Simulation summary

## Zn2PBr, sheet, +1.5% uniaxial strain along a shortest lattice vector
revPBE+SOC results
remark: doubtful
E_vac − E_VBM: 4.1 eV

## BiSbSeTe2, sheet
DFT-PBE results
E_vac − E_VBM: 5.2 eV

## germanium(II) sulfide, nanosheet, +2.4% biaxial strain in its plane
WC results
E_vac − E_VBM: 5.1 eV

## hafnium(IV) selenide, nanosheet
DFT (r2SCAN) results
E_vac − E_VBM: 5.8 eV

## BiSbTe3, nanosheet
DFT (r2SCAN) results
remark: doubtful
E_vac − E_VBM: 5.3 eV

## titanium(III) bromide, nanosheet, +1.5% uniaxial strain along a shortest lattice vector, other dimensions held
DFT (r2SCAN) results
E_vac − E_VBM: 5.2 eV

## In6TeS5, sheet, +1.5% uniaxial strain along a shortest lattice vector, other dimensions held
DFT-PBEsol results
remark: doubtful
E_vac − E_VBM: 6.3 eV

## WSeTe, sheet, -2.4% biaxial strain in its plane
DFT-PBEsol results
E_vac − E_VBM: 4.7 eV

## Bi4Sb2Te9, sheet, -1% biaxial strain in its plane
PBE+D3 results
remark: doubtful
E_vac − E_VBM: 5.1 eV

## Hf2PtS5Se, sheet
DFT-PBE results
remark: doubtful
E_vac − E_VBM: 5.9 eV

## HfPt3Se8, nanosheet
optB86b-vdW results
E_vac − E_VBM: 5.4 eV

## SnBiSbTe4, sheet, +2% uniaxial strain in its plane, at right angles to a shortest lattice vector
DFT (LDA) results
E_vac − E_VBM: 5.3 eV

## MoSSe, nanosheet, +1% uniaxial strain in its plane, at right angles to a shortest lattice vector
DFT-PBEsol results
remark: doubtful
E_vac − E_VBM: 6.1 eV

## molybdenum(IV) sulfide, nanosheet, +1.6% uniaxial strain in its plane, at right angles to a shortest lattice vector, other dimensions held
DFT (LDA) results
E_vac − E_VBM: 6.1 eV

## ordered InSe0.5S0.5, nanosheet
DFT-PBEsol results
remark: doubtful
E_vac − E_VBM: 6.3 eV

## PdTe2, sheet
HSE06@PBE results
E_vac − E_VBM: 5.6 eV